Calculated properties

Formula	Symmetry	Case	Functional	Remark	Energy relative to the P4/nmm order with 25% unlike pairs [meV/atom]
ordered Ta0.5Nb0.5	P4/nmm	P4/nmm order with 50% unlike pairs	RPBE	doubtful: it includes the strain energy of another functional's geometry	-3.497